[r²SCAN on r²SCAN+rVV10 geometries] free-standing (001) slab of tetragonal (P42/nmc) ZrO2 with 6 cation layers, indexed on a 3.6 × 3.6 × 5.2 Å cell, with 3 H2O taken up on each face per 26 Å² cell (remark: not checked against measurements; the film left that phase as it relaxed, and what it became depends on the search): surface excess energy per unit area relative to the parent crystal and gaseous H2O at 0 K, averaged over both sides = -0.562 J m⁻², ΔE vs. bulk m-phase (P21/c) and free H2O at 0 K = -71.4 meV per cation
[LDA on r²SCAN+rVV10 geometries] a free-standing (011) film of 8 cation layers cut from polar orthorhombic (Pca21) Hf0.5Zr0.5O2, polar axis c, Hf and Zr in alternate planes, 1×2 cell, with 3 × (OH⁻ added on the positive face and H⁺ added on the negative face) per 75 Å² cell (remark: not checked against measurements; includes the effect of the field from its faces' net charge; it may have no barrier to the lower form; only metastable): surface excess energy per unit area relative to the parent crystal and gaseous H2O at 0 K, averaged over both sides = 1.041 J m⁻², ΔE vs. bulk m-phase (P21/c) and free H2O at 0 K = 347.8 meV per cation
[r²SCAN on r²SCAN+rVV10 geometries] a free-standing (111) film of 5 cation layers cut from non-polar orthorhombic (Pbcn) HfO2, indexed on a 4.9 × 5.7 × 5.2 Å cell, at -1.5% biaxial strain, bare (remark: not checked against measurements; the film left that phase as it relaxed, and what it became depends on the search): slab excess energy over the equally strained bulk, divided by the combined area of both faces = 1.261 J m⁻², E_rel (ref. bulk m-phase, P21/c, at zero strain) = 483.8 meV per cation, abs. face-to-face vacuum-level offset = 0.00 eV